Formula; System; Theory; Remark; Result
a free-standing (001) film of 8 cation layers cut from polar orthorhombic (Pca21) ZrO2; polar axis c, with 1 × (OH⁻ added on the positive face and H⁺ added on the negative face) per 27 Å² cell; PBEsol on r2SCAN+rVV10 geometries; "not checked against measurements; rough, as the bare film leaves this phase"; total-energy change per pair of compensating surface charges, relative to the bare film, with H2O consumed (negative if favored) -0.546 eV
a free-standing (111) film of 5 cation layers cut from non-polar orthorhombic (Pbcn) Hf0.5Zr0.5O2; indexed on a 4.9 × 5.7 × 5.2 Å cell, Hf and Zr in alternate planes, with 2 × (O replaced by 2 F) on each face per 48 Å² cell; r2SCAN on r2SCAN+rVV10 geometries; "not checked against measurements; the bare film is only metastable"; reaction energy ΔEr of the pristine film with HF, releasing H2O, per O replaced by 2 F (negative if favourable) -2.534 eV